Simulation summary

Mo4 Se5 Te3 (space group Cm) by PBE+D3(BJ) => mean distance from the Mo site to its 6 nearest neighbours 2.600 Å